{"compound": "CaNi(SeO3)2", "space_group": "P-1, No. 2", "method": "r²SCAN+U", "theoretical density [g/cm^3]": 4.03}
{"compound": "SmOs2Si2", "space_group": "I4/mmm, No. 139", "method": "r2SCAN", "theoretical density [g/cm^3]": 11.42, "energy relative to competing phases [meV atom⁻¹]": -111, "DOS at EF [per eV per atom]": 0.50}